When V6PtSi (space group Pm-3, No. 200) is calculated with PBEsol, the longitudinal sound velocity vl (polycrystalline) is 6.633 km/s, the speed of sound (shear waves, polycrystal) is 3.599 km/s and the θD from elastic constants is 507.9 K. When M'-YTaO4 (space group P2/c) (-1.5% biaxial strain in the (010) plane) is calculated with r²SCAN, the static dielectric constant ε0 is 15.2. We ran PBEsol on CsBiSeS (space group Cm, No. 8) and found that its volume is 31.4 Å³ per atom. When TaReS3Te (space group P3m1, No. 156) is calculated with LDA, the net spin moment is 0.00 μ_B/atom.